Simulation summary

## decomposition of surface-bound SiH2Cl2 to surface-bound SiHCl2 and H on Si-terminated MnP-type RhSi(011) (b < a < c) bearing a F precoverage of 10.1 per nm², in-plane cell area 1.58 nm²
optB88-vdW//rev-vdW-DF2 results
remark: the same calculation in rev-vdW-DF2 missed its lab check on clean surfaces' barriers; the layer has a lower arrangement that the search missed; the surface itself rearranges; counts from the reactant's rearranged layer; may include a further rebuilding of the surface; any barrier to entering the layer is left out
transition-state energy relative to the gas-phase reactant: -0.42 eV

## clean In2O3(111) (bixbyite, space group Ia-3), surface O atom (bonded to H and 3 In; 0.1 Å above the adsorbate-free surface's top heavy atom) beside reacted HF (split into F (on In) and H (on O)), surface coverage 0.56 nm⁻²
r2SCAN on r2SCAN+rVV10 geometries results
remark: other products may be lower
ground-state partial charge on O from Bader analysis: -1.32 e
atoms-in-molecules (AIM) charge on O with the core vacancy present and its charge counted: -0.84 e